When orthorhombic Cu6SnSb in Pmm2 (+3% axial strain in the [001] direction) is calculated with PBE, the unit-cell edge length a is 4.284 Å, the cell length b is 5.537 Å, the lattice parameter c is 5.068 Å, the density ρ is 8.588 g/cc, the nearest-neighbor distance averaged over all atoms is 2.651 Å and the min. Cu–1NN distance is 2.610 Å.